Calculations on Sn4AsTe2S (space group No. 10) with HSEsol yield a density of states within about 0.4 eV of the Fermi level of 0.332 states/eV per atom.
With rVV10, we obtain for ZnHg2S3 (space group No. 1) a mean distance from Zn to its 2 nearest neighbours of 2.320 Å.